Simulation summary

Ta at the Σ9 (221)[1$\bar{1}$0] symmetric tilt grain boundary in bcc Mo, substitutional at Mo site, 3.36 solute atoms/nm² by r2SCAN -> shortest Ta-Mo distance 2.72 Å, Bader charge of the Ta solute 0.77 e, expansion normal to the boundary, relative to the clean one 0.00 Å
gas-phase dissociation CuCp(OH)⁺ → Cu(OH) + Cp⁺ by ωB97M-V//ωB97X-D3(BJ) (remark: not checked against measurements; the double hybrid and the other functionals disagree) -> dissociation energy at 0 K 2.14 eV
acetic acid adsorbed on bare Pd(111), coverage 0.95 per nm², intact by rev-vdW-DF2 -> shortest bond from adsorbate O to surface Pd 2.20 Å
amorphous oxide of In and Ga in the atomic ratio 1:1, In atom (with a share of the trapped electrons; neighbours O at 2.09, 2.13, 2.19 and 2.26 Å; nearest metal Ga at 3.01 Å; 1.82 Å from the defect) at an O vacancy (charge 0; the missing O was bonded to 3 In and 1 Ga; nearest metals Ga at 1.8 Å, In at 1.8 Å, In at 2.2 Å, In at 2.5 Å and Ga at 3.3 Å) by LAK on r²SCAN geometries (remark: such values missed their lab check, which had only other elements; a learned potential made the glass) -> quadrupole coupling C_Q of ¹¹⁵In 166 MHz, field-gradient asymmetry η 0.48
GaN (wurtzite), La content 8.33% of cation sites, no applied stress, one SQS realization with cell contents Ga$_{44}$La$_4$N$_{48}$ by r²SCAN+rVV10 -> mean Bader charge of Ga 1.65 e, mean Bader charge of La 1.85 e, mean Bader charge of N -1.66 e
Pd$_2$Nb in Immm, r²SCAN geometry, a < b < c setting by r²SCAN + SOC + Boltzmann transport with a constant mean free path (remark: not checked against measurements) -> transverse orbital magnetoresistance Δρ/ρ (averaged over three axes, with field times mean free path at 100 T nm) 0.41 %, transverse orbital magnetoresistance Δρ/ρ (averaged over three axes, with field times mean free path at 1000 T nm) 17 %, longitudinal orbital magnetoresistance Δρ/ρ (averaged over three axes, with field times mean free path at 100 T nm) 0.38 %, longitudinal orbital magnetoresistance Δρ/ρ (averaged over three axes, with field times mean free path at 1000 T nm) 13 %
OH-terminated amorphous Al$_2$O$_3$ (7.2 OH nm⁻²), reaction [C2F3O2]* + MoO2Cl2 → Cl* + [C2F3O2]MoO2Cl* at a full inhibitor layer of CF3COOH (bound by CF3COOH + OH* → C2O2F3* + H2O; 3.6 per nm²), in-plane cell area 1.11 nm² by r²SCAN+rVV10 (remark: not checked against measurements; a chelated product may be lower; one patch of a glass that a learned potential made; other bonds change too; the slab has a lower form) -> reaction energy (from the separated reactants to the adsorbed products) 0.28 eV
N impurity at the Ru(0001)/Ti(0001) CSL interface, 1 solute per 1.01 nm², 16:13 surface unit cell match, twist angle 13.9°, Ti strain 2.2% and 2.2% by r2SCAN (remark: not checked against measurements; an idealized interface, with no sites tried inside the Ti; the conductor would break within itself first) -> free-surface segregation energy from an interstitial site in bulk Ru (negative if bound) (solute on the Ti fracture surface) -5.04 eV
clean β-Si$_3$N$_4$(0001) surface, etch step CHF3(g) → CHF (on 1 N) + 2 F (each on 1 Si), with the surface's Si-N parted (CHF3 breaking its C-F bond), A$_{cell}$ = 1.50 nm² by transition-state theory on HSE06-D3(BJ)//r²SCAN+rVV10 (remark: not checked against measurements; the surface is metastable, as it has a lower form) -> log10 of the rate of crossing the barrier in s⁻¹ (from the gas at 1 Torr, per free site, 600 °C) 4.5, log10 of the rate constant of crossing the barrier in s⁻¹ (from the start of the path, 25 °C) 9.2, log10 of the rate constant of crossing the barrier in s⁻¹ (from the start of the path, 250 °C) 10.8, log10 of the rate constant of crossing the barrier in s⁻¹ (from the start of the path, 600 °C) 11.6
two-atom system of uncharged Mg and Te in free space, lowest electronic state found, relative to the separated-atom limit by scalar-relativistic PBE0 (remark: not checked against measurements) -> interaction energy (1.2 Å apart) 46.63 eV, interaction energy (1.3 Å apart) 31.95 eV, interaction energy (1.4 Å apart) 22.01 eV, interaction energy (1.5 Å apart) 15.01 eV, interaction energy (1.6 Å apart) 9.942 eV, interaction energy (1.8 Å apart) 3.557 eV
RhBe in Pm-3m by RPBE + Boltzmann transport with electron-phonon scattering (remark: the same calculation in r2SCAN missed its lab check on Hall coefficients for a constant mean free path) -> ordinary weak-field Hall coefficient at 295 K (negative if electron-like) 1.33 ×10⁻¹⁰ m³/C, phonon-limited Hall mobility at 295 K 20 cm²/(V s)
third intermediate in the aqueous cleavage of the Al-O bond of Al(OH)2(H2O)-OSi(OH)3 (a cluster model of a silicate of Al) by HF2⁻, 3 further explicit waters, etchant at 1 mol/L, a path on which the metal first binds the new group; at this point: with the bond whole and a new group other than water on the metal by B3LYP-D4/C-PCM -> Al-O distance (bond to the leaving group) 2.113 Å
*Al(CH$_3$)Cl → *Al(CH$_3$) + *Cl over Rh(211) by rev-vdW-DF2 (remark: this method missed its lab check) -> activation barrier from the adsorbed reactant 0.15 eV
amorphous InGaZnO$_4$ generated with a cooling rate of 270 K/ps, H atom (neighbours Zn at 1.71 Å (which has 3 O), In at 1.94 Å (5 O); nearest O at 2.67 and 2.74 Å) at interstitial H (charge -1; as H on metal; nearest metals Zn at 1.7 Å, In at 1.9 Å, Ga at 2.9 Å, In at 3.1 Å and Ga at 3.5 Å) by HSE06 on r²SCAN geometries (remark: such values missed their lab check, which had only other elements; a learned potential made the glass; usually not the lowest form at this charge; includes a lasting rearrangement of the glass) -> quadrupole coupling C_Q of ²H 0.051 MHz, field-gradient asymmetry η 0.47
gas-phase ion-pair formation e⁻ + Fe(C4H6)(CO)3 → Fe(CO)3⁻ + 1,3-C4H6⁺ + e⁻, ligand: butadiene by r²SCAN-D4//ωB97X-D3(BJ) (remark: not checked against measurements; the double hybrid and the other functionals disagree; a ground state's spin is unsure) -> thermochemical threshold energy at 0 K 9.36 eV
half-Heusler NiMgSb by RPBE + Boltzmann transport (remark: the same calculation in r2SCAN missed its lab check) -> electron mean free path at 295 K, as ρλ over the phonon-limited resistivity 11.0 nm, current-weighted electron mean free path at 295 K 11.7 nm
monoclinic HfO$_2$ in P2$_1$/c, interstitial cobalt (Co$_{\mathrm{i}}$), total magnetic moment 1 μB for q = +2 and 2 μB for q = +1 by HSE06 (remark: a lower electronic state was found; the host also self-traps holes; such barriers missed their lab check, and real ones can be far lower) -> classical capture barrier from the configuration-coordinate curves (hole capture at charge +1) 0.63 eV, Marcus capture barrier (hole capture at charge +1) 0.57 eV
amorphous InGaZnO_x (In/Ga/Zn molar ratio 5/1/6), In atom (bonded to 6 O; 3.59 Å from the defect) at an O vacancy (charge 0; the missing O was bonded to 1 In and 3 Zn; nearest metals In at 1.5 Å, Zn at 1.8 Å, Zn at 1.9 Å, Zn at 2.6 Å and Zn at 3.0 Å) by r2SCAN (remark: not checked against measurements; a learned potential made the glass; with the core hole its sign may differ) -> initial-state In 1s binding-energy shift (relative to its element's mean in the defect-free film) -0.41 eV, initial-state In 1s binding-energy shift (relative to the same atom without the defect) -0.07 eV
CHCCCHCHC on O-precovered Ir(211) (5.5 O/nm²), slab cell with a surface area of 1.09 nm² by rev-vdW-DF2 -> net Bader charge on the adsorbate -0.58 e, work function change on adsorption -0.79 eV, highest harmonic wavenumber of the adsorbate 3108 cm-1
amorphous InGaZnO_x (In/Ga/Zn molar ratio 2/3/1), In atom (neighbours O at 2.09, 2.14, 2.17, 2.19 and 2.21 Å; nearest metal Ga at 3.12 Å; 2.58 Å from the defect) at an O vacancy (charge +1; the missing O was bonded to 1 In and 2 Ga; nearest metals Ga at 1.9 Å, In at 2.6 Å, Ga at 2.8 Å, In at 3.2 Å and Ga at 3.5 Å) by LAK on r²SCAN geometries (remark: a learned potential made the glass; it may ionize in a larger cell; this form is never the stable one in HSE06) -> net s spin on the atom (in its PAW sphere) 0.010 electrons, net p spin on the atom (in its PAW sphere) 0.006 electrons, net d spin on the atom (in its PAW sphere) 0.003 electrons
amorphous SiO$_2$ with a surface OH density of 4.1 nm⁻², N atom (in C4H12NSi; bonded to 2 C and Si; accepting an H bond from O) of the adsorbed product of the step O-H* + SiH2(NEt2)2 → O-SiH2(NEt2)* + HNEt2, surface coverage 0.69 nm⁻² by HSE06 ΔSCF on r²SCAN+rVV10 geometries (remark: its lab check passed, but had no case like this; one small patch, and a learned potential made the glass; the surface is metastable, as it has a lower form; the product may have lower forms) -> core-level N 1s binding energy (from the vacuum level of the adsorbate-free surface, calibrated to one measured line) 404.42 eV
otherwise H-saturated Si(110), reaction H2S(g) → SH* + H* (dissociative adsorption) at two bonded surface atoms (bare Si and bare Si), in-plane supercell area 1.25 nm² by transition-state theory on rev-vdW-DF2//r²SCAN+rVV10 (remark: r2SCAN+rVV10 missed its lab check on barriers) -> log10 of the rate of crossing the barrier in s⁻¹ (from the gas at 1 Torr, per free site, 800 °C) 4.8, log10 of the rate of crossing the barrier in s⁻¹ (from the gas at 1 Torr, per free site, 1000 °C) 4.4, log10 of the rate constant of crossing the barrier in s⁻¹ (from the adsorbed state, 400 °C) 11.9, log10 of the rate constant of crossing the barrier in s⁻¹ (from the adsorbed state, 600 °C) 12.1, log10 of the rate constant of crossing the barrier in s⁻¹ (from the adsorbed state, 800 °C) 12.2, log10 of the rate constant of crossing the barrier in s⁻¹ (from the adsorbed state, 1000 °C) 12.3
bare monoclinic ZrO2(-111), F atom (bonded to Zr of the surface) of reacted HF (split into F (on Zr) and H (on O)), coverage 0.75 per nm² by HSE06 ΔSCF on r²SCAN+rVV10 geometries (remark: not checked against measurements; other products may be lower) -> core-level F 1s binding-energy shift (relative to F bonded to H in gaseous HF) -5.38 eV
amorphous InGaZnO_x (In/Ga/Zn molar ratio 3/1/1), O atom (bonded to 2 In, 1 Ga and 1 Zn; 3.51 Å from the defect) at interstitial H (charge -1; as a hydroxyl; nearest metals Ga at 2.4 Å, Zn at 2.7 Å, Ga at 2.8 Å, Zn at 2.8 Å and Zn at 3.0 Å) by r2SCAN (remark: not checked against measurements; a learned potential made the glass; it may ionize in a larger cell; metals trap two of the electrons, and in HSE06 such forms are almost never as stable as charge +1; includes a lasting rearrangement of the glass; without the cell's charged background, about 0.2 eV higher per unit of positive charge; with the core hole its sign may differ) -> initial-state O 1s binding-energy shift (relative to its element's mean in the defect-free film) -0.35 eV, initial-state O 1s binding-energy shift (relative to the same atom without the defect) 0.06 eV
SiF$_2$I(ads) → SiF$_2$(ads) + I(ads) on Si-terminated tetragonal MoSi$_2$(112) by rev-vdW-DF2 (remark: this method missed its lab check; further bonds break past the saddle) -> activation barrier from the adsorbed reactant 0.60 eV
one N atom replacing O in a W(110)/m-HfO$_2$(010)/W(110) heterostructure enriched in O by 5.6 atoms/nm², d = 1.7 Å from the electrode's outermost plane, interface 1, 2 Hf + 2 W coordination, 9.4×10¹³ cm^-2 by PBEsol (remark: one site in one model; not checked against measurements) -> formation energy at the electrode's Fermi level (against N2 molecules and O2 molecules) 2.31 eV
a 5-layer stack of MoS2 in AbA BcB CaC BcB CbC stacking, sites lettered from the bottom, anions in capitals by r²SCAN+rVV10 (remark: not checked against measurements) -> interlayer binding energy (per interface) 22.19 meV/Å², electrostatic potential step (vacuum above minus below) -55.6 mV, out-of-plane 2D polarization (positive upward) -0.492 pC/m
gas-phase dissociative electron attachment e⁻ + Zr(OMe)3 → Zr(OMe)2 + OCH3⁻ by PBE0-D3(BJ)//ωB97X-D3(BJ) (remark: not checked against measurements; a ground state's spin is unsure) -> thermochemical threshold energy at 0 K 3.65 eV
carbon at the coincidence-lattice interface between the (110) face of Mo and the (0001) face of Ru, 1 solute per 1.05 nm², 15:16 surface unit cell match, twist angle 24.7°, Ru strain 3% and 0.9% by PBEsol (remark: the same calculation in r2SCAN missed its lab check; an idealized interface, with no sites tried inside the Ru) -> Rice-Wang change in the work of separation per solute atom (negative if embrittling) (solute on the Mo fracture surface) -0.36 eV
Rh(111)/wz-ZnO(0001)/Rh(111) heterostructure under short-circuit conditions, 8 cation planes in the film, lattice mismatch taken up by straining the fcc rhodium, sharp-interface monodomain model by LDA on r²SCAN+rVV10 geometries (remark: the same calculation in r2SCAN+rVV10 missed its lab check; carriers spilled into the film in r2SCAN+rVV10, so barriers and fields reflect a pinned band edge, not the interface; includes any change in the interface's bonding) -> change in the electron barrier on polarization switching (pointing away from the electrode minus toward it) -0.65 eV
thallium impurity at the CSL Σ9 (221)[1$\bar{1}$0] symmetric tilt boundary in fcc gold, one solute per 0.77 nm² of GB, occupying the Au site that is most compressed by r2SCAN (remark: this method missed its lab check) -> segregation energy from a substitutional site in bulk Au (negative if bound) -0.05 eV
amorphous InGaZnO_x (In/Ga/Zn molar ratio 2/1/3), O atom (neighbours Zn at 2.02 Å (which has 4 O), In at 2.21 Å (5 O), In at 2.21 Å (4 O), In at 2.23 Å (6 O); 3.27 Å from the defect) at an O vacancy (charge +1; the missing O was bonded to 2 In and 2 Zn; nearest metals Zn at 2.0 Å, In at 2.0 Å, In at 2.4 Å, Zn at 2.8 Å and In at 3.4 Å) by HSE06 on r²SCAN geometries (remark: not checked against measurements; a learned potential made the glass; it may ionize in a larger cell; this form is never the stable one in HSE06) -> isotropic ¹⁷O hyperfine coupling -110 MHz, principal ¹⁷O hyperfine value (smallest in size) -99.0 MHz, principal ¹⁷O hyperfine value (middle in size) -99.0 MHz, principal ¹⁷O hyperfine value (largest in size) -132 MHz